Computed values

With LDA, we obtain for KHSO3 [P-1] (remark: doubtful: it includes the strain energy of another functional's geometry) an E_form of -1.8 eV/atom. With WC, we obtain for orthorhombic Au2 Bi1 In1 [Amm2] (remark: doubtful: it includes the strain energy of another functional's geometry) an E_form of -0.1 eV/atom. With r2SCAN+rVV10, we obtain for monoclinic Al1 K2 Rh1 S3 Se1 [Cm] (2/2 superlattice) (remark: doubtful: it includes the strain energy of another functional's geometry) an E_form of -1.2 eV/atom. Calculations on tetragonal Al5 Ir1 [P4/mmm] with PET-MAD-S 1.6 (machine-learned potential) yield an E_form of -0.3 eV/atom. Calculations on Ba2ZnHgO4 [P21/m] (2 + 2 superlattice) with PBEsol yield an E_form of -1.8 eV/atom. With PBEsol, we obtain for BaAgSb [P63/mmc] an E_form of -0.8 eV/atom. Calculations on orthorhombic C2 Ge2 Pb1 Sn1 [Imm2] (1/1 superlattice) with HSE06 (remark: doubtful: the cells may differ in a second way, such as a distortion that only some of them made, so their differences needn't come from the stated change) yield an E_form of 0.9 eV/atom. With SCAN, we obtain for cubic Sn1 W3 [Pm-3n] an E_form of 0.4 eV/atom. With r2SCAN, we obtain for V6MoFe [Pm-3] an E_form of 0.0 eV/atom. Calculations on CrB-type YGe [Cmcm] with vdW-DF-C09 (remark: doubtful: it includes the strain energy of another functional's geometry) yield an E_form of -1.0 eV/atom. Calculations on TaIrRhZn [I-4m2] with PET-OMat-S (machine-learned potential) yield an E_form of -0.6 eV/atom. Calculations on tetragonal Ag1 Au1 Br4 Cu1 [I-4] with PBEsol yield an E_form of -0.3 eV/atom. Calculations on orthorhombic Ag2 Se2 Si1 Te1 [Cmc21] with SevenNet-0+D3(BJ) (machine-learned potential) (remark: doubtful: it relaxed to a cell whose proportions differ from the given one's by over 8%) yield an E_form of -0.2 eV/atom. Calculations on orthorhombic Al1 Cd2 Mg1 [Cmcm] with PET-OMAD-S (machine-learned potential) yield an E_form of 0.0 eV/atom. With PBEsol, we obtain for trigonal C1 Hf6 N1 [P312] an E_form of -0.8 eV/atom. With PBEsol, we obtain for orthorhombic Cu2 Mg1 S2 Se2 Sn1 [P222] (2/2 superlattice) an E_form of -0.6 eV/atom.